r2SCAN+rVV10 gives a surface O atom (bonded to H and 2 Al, and to Mg of the adsorbate; donating an H bond to O; 1.3 Å below the adsorbate-free surface's top heavy atom) beside intact adsorbed MgCp2 on a-Al2O3 (7.2 OH/nm²) (adsorption density 0.90 nm⁻²) (remark: one small patch, and a learned potential made the glass; the surface is metastable, as it has a lower form; partly dissociated, with a bond stretched by over 18%; a bond of the surface opens) an O–H bond length of 0.99 Å, a shortest O-Al bond distance of 1.88 Å, a longest O–Al bond of 1.93 Å, an O(surface)-Mg(adsorbate) bond distance of 2.19 Å and a H···O distance of the donated hydrogen bond of 1.83 Å.
r2SCAN+rVV10 predicts that an O atom (in a molecule with no bond to the surface; bonded to H and C; accepting an H bond from O, donating an H bond to O) of intact adsorbed iPrOH on a-SiO2 (4.1 OH/nm²) (adsorption density 0.69 nm⁻²) (remark: one small patch, and a learned potential made the glass; the surface is metastable, as it has a lower form) has an O–H bond length of 0.97 Å, an O–C bond length of 1.45 Å, a H-bond distance as acceptor, measured to the H on the donor O of 1.59 Å, a H···O distance of the donated hydrogen bond of 1.90 Å and a height relative to the topmost heavy atom of the surface before adsorption of -0.7 Å.
r2SCAN+rVV10 gives an O atom (bonded to H and C, and to Ti of the surface; donating an H bond to O) of intact adsorbed hexafluoroacetylacetone (enol) on bare (100) face of TiN (adsorption density 0.86 nm⁻²) (remark: at best metastable, as a reacted form is lower) an O–H bond length of 0.98 Å, an O–C bond length of 1.47 Å, a d(O–Ti_surf) of 2.21 Å, a H···O distance of the donated hydrogen bond of 1.91 Å and a height relative to the topmost heavy atom of the surface before adsorption of 2.0 Å.
r2SCAN+rVV10 predicts that an O atom (bonded to H and C, and to Zr of the surface; donating an H bond to O) of intact adsorbed acetylacetone (enol) on bare monoclinic-phase ZrO2 (-111) substrate (adsorption density 0.75 nm⁻²) (remark: at best metastable, as a reacted form is lower) has an O–H bond length of 0.98 Å, an O–C bond length of 1.47 Å, a d(O–Zr_surf) of 2.42 Å, a H···O distance of the donated hydrogen bond of 2.09 Å and a height relative to the topmost heavy atom of the surface before adsorption of 1.4 Å.
r2SCAN+rVV10 predicts that an O atom (bonded to H, and to 3 Mo of the surface) of intact adsorbed OH on Mo(110)-(2×1) with 0.5 ML of O in threefold hollow sites (adsorption density 0.89 nm⁻²) has an O–H bond length of 0.97 Å, a min. O-Mo bond length (to surface) of 2.10 Å, a largest O(adsorbate)–Mo(surface) bond distance of 2.24 Å and a height relative to the topmost heavy atom of the surface before adsorption of 0.3 Å.
r2SCAN+rVV10 gives an O atom (in AlClHO; bonded to H and Al, and to Zn of the surface) of the adsorbed product of the step O-AlCl2* + H2O → O-AlCl(OH)* + HCl (earlier: AlCl3 monomer binds at O-H and loses Cl as HCl) on a-InGaZnO4 (6.9 OH/nm²) (adsorption density 0.86 nm⁻²) (remark: one small patch, and a learned potential made the glass; the surface is metastable, as it has a lower form; the product may have lower forms) an O–H bond length of 0.96 Å, an O–Al bond length of 1.79 Å, a d(O–Zn_surf) of 2.16 Å and a height relative to the topmost heavy atom of the surface before adsorption of -0.4 Å.
r2SCAN+rVV10 gives a surface O atom (bonded to H and Hf, and to Hf of the adsorbate; level with the adsorbate-free surface's top heavy atom; one of 2 alike) beside intact adsorbed HfCl4 on a-HfO2 (6.7 OH/nm²) (adsorption density 0.84 nm⁻²) (remark: one small patch, and a learned potential made the glass) an O–H bond length of 0.96 Å, an O–Hf bond length of 2.15 Å and an O(surface)-Hf(adsorbate) bond distance of 2.15 Å.
r2SCAN+rVV10 predicts that an O atom (in OH; bonded to H, and to 3 Ta of the surface) of reacted H2O (split into OH (on Ta) and H (on Ta)) on pristine tantalum (110) substrate (adsorption density 0.81 nm⁻²) (remark: other products may be lower) has an O–H bond length of 0.96 Å, a min. O-Ta bond length (to surface) of 2.18 Å, a largest O(adsorbate)–Ta(surface) bond distance of 2.23 Å and a height relative to the topmost heavy atom of the surface before adsorption of 1.3 Å.
r2SCAN+rVV10 gives a surface O atom (bonded to H and Si, and to In of the adsorbate; level with the adsorbate-free surface's top heavy atom) beside reacted InMe3 (split into C2H6In (on Ge and O) and CH3 (on Si)) on Si0.5Ge0.5(100) with every Si–Ge dimer saturated by OH (on Si) and H (on Ge), adjacent dimers in a row oppositely oriented (adsorption density 0.82 nm⁻²) (remark: one random arrangement of the alloy; other products may be lower) an O–H bond length of 0.96 Å, an O–Si bond length of 1.71 Å and an O(surface)-In(adsorbate) bond distance of 2.43 Å.
r2SCAN+rVV10 predicts that an O atom (bonded to H and C, and to Ti of the surface) of intact adsorbed iPrOH on bare C54-TiSi2(001) (coverage 0.64 per nm²) (remark: the thin slab distorts; the surface is metastable, as it has a lower form) has an O–H bond length of 0.97 Å, an O–C bond length of 1.46 Å, a d(O–Ti_surf) of 2.12 Å and a height relative to the topmost heavy atom of the surface before adsorption of 2.2 Å.
r2SCAN+rVV10 gives an O atom (in OH; bonded to H, and to 3 Ru of the surface) of the adsorbed product of the step H2O → OH* + H* (H2O dissociates at a bond to H) on bare Ru(0001) (coverage 0.99 per nm²) (remark: the product may have lower forms) an O–H bond length of 0.96 Å, a min. O-Ru bond length (to surface) of 2.17 Å, a largest O(adsorbate)–Ru(surface) bond distance of 2.18 Å and a height relative to the topmost heavy atom of the surface before adsorption of 1.5 Å.
r2SCAN+rVV10 gives an O atom (bonded to H and C, and to Co of the surface) of intact adsorbed MeOH on pristine cobalt (0001) substrate (adsorption density 1.19 nm⁻²) an O–H bond length of 0.97 Å, an O–C bond length of 1.44 Å, a d(O–Co_surf) of 2.13 Å and a height relative to the topmost heavy atom of the surface before adsorption of 2.3 Å.
r2SCAN+rVV10 predicts that an O atom (bonded to H and C, and to W of the surface; donating an H bond to O) of intact adsorbed acetylacetone (enol) on pristine tungsten (110) substrate (adsorption density 0.88 nm⁻²) has an O–H bond length of 1.00 Å, an O–C bond length of 1.46 Å, a d(O–W_surf) of 2.19 Å, a H···O distance of the donated hydrogen bond of 1.65 Å and a height relative to the topmost heavy atom of the surface before adsorption of 2.2 Å.
r2SCAN+rVV10 predicts that an O atom (in H3O4Ru; bonded to H and Ru, and to Si of the surface; O-Ru 2.25 Å, O-surface Si 1.70 Å) of reacted RuO4 (split into ORu (on C and Si) and 3 × OH (with H from the slab, on Si)) on 4H-SiC(0001) with a full monolayer of hydrogen atop the surface silicon atoms (adsorption density 1.02 nm⁻²) (remark: other products may be lower) has an O–H bond length of 0.96 Å and a height relative to the topmost heavy atom of the surface before adsorption of 1.6 Å.
r2SCAN+rVV10 predicts that an O atom (bonded to H, and to Al and 2 Ru of the surface) of intact adsorbed OH on bare (110) face of RuAl (adsorption density 1.00 nm⁻²) has an O–H bond length of 0.96 Å, a d(O–Al_surf) of 1.83 Å, a min. O-Ru bond length (to surface) of 2.22 Å, a largest O(adsorbate)–Ru(surface) bond distance of 2.23 Å and a height relative to the topmost heavy atom of the surface before adsorption of 1.3 Å.
r2SCAN+rVV10 gives an O atom (bonded to H and O, and to Ir of the surface; donating an H bond to O) of intact adsorbed H2O2 on Ir(111), with a quarter layer of O in fcc hollows (2×2) (coverage 0.98 per nm²) (remark: at best metastable, as a reacted form is lower) an O–H bond length of 0.98 Å, an O–O bond length of 1.46 Å, a d(O–Ir_surf) of 2.19 Å, a H···O distance of the donated hydrogen bond of 2.29 Å and a height relative to the topmost heavy atom of the surface before adsorption of 1.0 Å.
r2SCAN+rVV10 gives a surface O atom (bonded to H and 2 Zn; accepting an H bond from O, donating an H bond to O; 0.2 Å above the adsorbate-free surface's top heavy atom; one of 2 alike) beside intact adsorbed EtOH on hydroxylated w-ZnO(0001) with a bridging OH coverage of 5.6 nm⁻² (adsorption density 0.92 nm⁻²) (remark: the slab has an unscreened polarization field; at best metastable, as a reacted form is lower; a bond of the surface opens) an O–H bond length of 0.97 Å, a shortest O-Zn bond distance of 2.04 Å, a longest O–Zn bond of 2.05 Å, a H···O distance of the donated hydrogen bond of 2.02 Å and a H-bond distance as acceptor, measured to the H on the donor O of 2.25 Å.
r2SCAN+rVV10 predicts that an O atom (bonded to 2 H, and to Rh of the surface) of intact adsorbed H2O on pristine rhodium (111) substrate (adsorption density 1.01 nm⁻²) has an O–H bond length of 0.97 Å, a d(O–Rh_surf) of 2.24 Å and a height relative to the topmost heavy atom of the surface before adsorption of 2.3 Å.
r2SCAN+rVV10 gives a surface O atom (bonded to H and Ga; accepting an H bond from O; level with the surface's top heavy atom; one of 9 alike) of GaN(0001) with OH (θ = 3/4) and H2O (θ = 1/4) coadsorbed on separate top-layer Ga atoms (remark: the slab has an unscreened polarization field; the surface is metastable, as it has a lower form) an O–H bond length of 0.97 Å, an O–Ga bond length of 1.85 Å and a H-bond distance as acceptor, measured to the H on the donor O of 1.67 Å.